Task: estimate the DFT-PBEsol result for the band of the antisymmetric C-H stretch of CH2 bonded to C and N (mixed with the antisymmetric C-H stretch of CH3 bonded to N; one mode per cell) at the reacting site after the step (O)2Hf(NEtMe)2* + H2O → (O)2Hf(NEtMe)(OH)* + HNEtMe (earlier: Hf(NEtMe)4 binds at O-H and loses NEtMe as HNEtMe, then the grafted group loses NEtMe as HNEtMe to another O-H) on amorphous SiO2 with 4.1 OH per nm² (1.5 nm² cell) (remark: not checked against measurements; one small patch, and a learned potential made the glass; the product may have lower forms; rough, from few k-points).
Answer: IR band intensity per simulation cell (sum over both field directions parallel to the surface) 13 km/mol